crystal	symmetry	functional	result
SrFeGaP	#129	r2SCAN meta-GGA	electrons per atom (filled shells, P 3p) 4.3; band centre from the Fermi level (filled shells, P 3p) -4.01 eV
Mg2CuAg5	Pbam	r2SCAN meta-GGA	electrons per atom (filled shells, Cu 3d) 9.8; band centre from the Fermi level (filled shells, Cu 3d) -2.69 eV; electrons per atom (filled shells, Ag 4d) 9.9; band centre from the Fermi level (filled shells, Ag 4d) -5.22 eV
Ni4ZnGa	#12	r2SCAN meta-GGA	electrons per atom (filled shells, Ga 4p) 2.6; band centre from the Fermi level (filled shells, Ga 4p) -4.48 eV
Pd8InSb2	#8	r2SCAN meta-GGA	electrons per atom (filled shells, Pd 4d) 9.4; band centre from the Fermi level (filled shells, Pd 4d) -2.85 eV; electrons per atom (filled shells, In 5s) 1.2; band centre from the Fermi level (filled shells, In 5s) -6.11 eV; electrons per atom (filled shells, In 5p) 2.0; band centre from the Fermi level (filled shells, In 5p) -3.31 eV
MgSb2F8	C2/m	r²SCAN+rVV10	electrons per atom (filled shells, Sb 5s) 1.7; band centre from the valence band top (filled shells, Sb 5s) -5.32 eV; electrons per atom (filled shells, Sb 5p) 1.1; band centre from the valence band top (filled shells, Sb 5p) -4.45 eV; electrons per atom (filled shells, F 2p) 5.7; band centre from the valence band top (filled shells, F 2p) -3.78 eV
Mn3O2(BO3)	#55	r²SCAN+U	electrons per atom (filled shells, Mn 3d) 5.1; band centre from the valence band top (filled shells, Mn 3d) -3.19 eV; electrons per atom (filled shells, B 2p) 1.0; band centre from the valence band top (filled shells, B 2p) -6.00 eV; electrons per atom (filled shells, O 2p) 5.1; band centre from the valence band top (filled shells, O 2p) -4.42 eV
Eu(ClO4)3	#176	r2SCAN meta-GGA	electrons per atom (filled shells, Eu 5d) 1.1; band centre from the valence band top (filled shells, Eu 5d) -5.53 eV; electrons per atom (filled shells, Eu 4f) 6.2; band centre from the valence band top (filled shells, Eu 4f) -1.10 eV; electrons per atom (filled shells, Cl 3p) 1.4; band centre from the valence band top (filled shells, Cl 3p) -7.39 eV
VNi4Zn	#12	r2SCAN meta-GGA	electrons per atom (filled shells, V 3d) 4.0; band centre from the Fermi level (filled shells, V 3d) -2.26 eV; electrons per atom (filled shells, Ni 3d) 8.9; band centre from the Fermi level (filled shells, Ni 3d) -1.95 eV; electrons per atom (filled shells, Zn 3d) 10; band centre from the Fermi level (filled shells, Zn 3d) -7.41 eV